Computed values

cubic AsBaPt by PET-OMAD-S (machine-learned potential) → ΔHf -1.0 eV/atom